[HSEsol+SOC] TiMoAlN (P-3m1, #164), C-for-N substitution (next to 6 Mo), 1 of 8 replaced: density of states within about 0.4 eV of the Fermi level = 0.420 states/eV per atom
[r²SCAN+SOC] HfPd4In3 (I4/mmm, #139), neutral In-on-Pd antisite, periodic cell with 32 atoms: density of states within about 0.4 eV of the Fermi level = 0.327 states/eV per atom
[BEEF-vdW] Sc4PdZnAl2 (R-3m, #166), neutral missing Zn atom, periodic cell with 32 atoms: density of states within about 0.4 eV of the Fermi level = 0.763 states/eV per atom
[WC] MnSnSb2O8 (Cmmm, #65), neutral missing O atom (next to 1 Mn, 1 Sb and 1 Sn), periodic cell with 24 atoms (remark: not the ground state): density of states within about 0.4 eV of the Fermi level = 0.173 states/eV per atom, spin polarisation near the Fermi level = 54.04 %, net spin moment of the cell = 9.334 μB, largest spin moment on one atom = 4.379 μB
[GGA-PBEsol] Ba3ScZr2O9 (P-3m1, #164): density of states within about 0.4 eV of the Fermi level = 0.618 states/eV per atom
[HSE] InCu3O2 (Ibam, #72), Cd-for-In substitution, with 16.7% cadmium: density of states within about 0.4 eV of the Fermi level = 0.083 states/eV per atom
[r²SCAN+SOC] MgPt4Zn3 (I4/mmm, #139), Sn-for-Zn substitution (next to 4 Mg and 8 Pt), 1 of 15 replaced (remark: doubtful): density of states within about 0.4 eV of the Fermi level = 0.229 states/eV per atom
[LDA] Pd3Tl2SeS (R3m, #160): density of states within about 0.4 eV of the Fermi level = 0.547 states/eV per atom
[rVV10] Zr4S2Se5Te (P3m1, #156), O-for-S substitution (site 1 of 2), 1 of 6 replaced (remark: doubtful): density of states within about 0.4 eV of the Fermi level = 0.215 states/eV per atom
[r²SCAN+SOC] In3AlAsSb3 (P3m1, #156), neutral In-on-Sb antisite (site 3 of 3), periodic cell with 32 atoms: density of states within about 0.4 eV of the Fermi level = 0.136 states/eV per atom
[r²SCAN] MgLa2Y (P4mm), neutral La-on-Mg antisite, 32-atom cell: density of states within about 0.4 eV of the Fermi level = 1.275 states/eV per atom
[BLYP] Cu5AuSn2 (Amm2, #38), As-for-Sn substitution (site 2 of 2), with 25% arsenic: density of states within about 0.4 eV of the Fermi level = 0.286 states/eV per atom
[OFR2] DyNi4Cd (F-43m, #216) (remark: not the ground state): density of states within about 0.4 eV of the Fermi level = 1.469 states/eV per atom, spin polarisation near the Fermi level = -46.04 %, largest spin moment on one atom = 4.635 μB
[HSE] β1-Ni3Si, Nb-for-Si substitution, 1 of 8 replaced: density of states within about 0.4 eV of the Fermi level = 0.250 states/eV per atom
[rev-vdW-DF2] TaPbSe2 (Cmcm, #63): density of states within about 0.4 eV of the Fermi level = 0.407 states/eV per atom
[WC] AlB2 (P6/mmm, #191), Zn-for-Al substitution, 1 of 8 replaced: density of states within about 0.4 eV of the Fermi level = 0.127 states/eV per atom
[HSE12s] CoNi2Cu3Al6 (Cmmm, #65), Fe-for-Ni substitution, 1 of 4 replaced: density of states within about 0.4 eV of the Fermi level = 0.199 states/eV per atom, spin polarisation near the Fermi level = -23.64 %
[MS-PBEl] Ti6TaSiC4 (P-6m2, #187): density of states within about 0.4 eV of the Fermi level = 0.445 states/eV per atom
[rMS-RPBEl] YbAg2Si2 (I4/mmm, #139), Li-for-Ag substitution, 1 of 10 replaced: density of states within about 0.4 eV of the Fermi level = 0.288 states/eV per atom
[r²SCAN+rVV10] MgFeRh4Al2 (P4/mmm), Ga substituting for Al (site 1 of 2), 1 in 8: density of states within about 0.4 eV of the Fermi level = 0.210 states/eV per atom, spin polarisation near the Fermi level = 4.50 %, net spin moment of the cell = 17.78 μB, largest spin moment on one atom = 3.431 μB
[GGA-PBEsol] Sc2Pt3Al (R-3m), Hf substituting for Sc, 6.25% Hf: density of states within about 0.4 eV of the Fermi level = 0.587 states/eV per atom
[r²SCAN+rVV10] Mo2ReSnS8 (Cm, #8): density of states within about 0.4 eV of the Fermi level = 0.095 states/eV per atom
[r²SCAN+rVV10] TaNb4Cu4Si4 (I4/m, #87), Ag-for-Cu substitution, 1 of 8 replaced: density of states within about 0.4 eV of the Fermi level = 0.308 states/eV per atom
[HISS] Pt5TlP (P4/mmm, #123), neutral Tl-on-P antisite, periodic cell with 28 atoms: density of states within about 0.4 eV of the Fermi level = 0.223 states/eV per atom
[LDA] TiNb2Ru4Al (R-3m, #166), neutral Ti-on-Nb antisite, periodic cell with 32 atoms: density of states within about 0.4 eV of the Fermi level = 0.509 states/eV per atom
[r²SCAN] YCu6O8Cl (Fm-3m, #225), neutral native Y interstitial, periodic cell with 32 atoms: density of states within about 0.4 eV of the Fermi level = 0.369 states/eV per atom
[r²SCAN+SOC] LaPt4Ge12 (Im-3, #204), neutral H at an interstitial site, periodic cell with 34 atoms: density of states within about 0.4 eV of the Fermi level = 0.420 states/eV per atom
[r²SCAN] CaScS2 (R-3m, #166), neutral missing Sc atom, periodic cell with 28 atoms: density of states within about 0.4 eV of the Fermi level = 0.349 states/eV per atom
[HSE] BaAg3Sb2 (C2/m, #12): density of states within about 0.4 eV of the Fermi level = 0.189 states/eV per atom
[r²SCAN] NiAs-type IrSn (P6_3/mmc, #194), Ca-for-Sn substitution, with 2.78% calcium: density of states within about 0.4 eV of the Fermi level = 0.388 states/eV per atom
[r²SCAN] SnSi7C2Ge6 (Imm2), neutral Si vacancy (next to 2 C and 2 Ge), 32-atom cell: density of states within about 0.4 eV of the Fermi level = 0.228 states/eV per atom
[HSE12s] Si2CGe (Pm), neutral Si vacancy (site 3 of 8), 32-atom cell: density of states within about 0.4 eV of the Fermi level = 0.157 states/eV per atom